PBEsol on HSE06 geometries predicts that Zn incorporated on the Al sublattice complexed with Y incorporated on the Al sublattice in alpha-aluminium oxide (charge 0, spin 1/2, about C1 symmetry, nucleus: O with 4 Al at 1.86 to 2.00 Å, 2.48 Å from the atom with the most spin) (remark: the sign means little, as η is near 1) has a ¹⁷O NQCC of 1.00 MHz.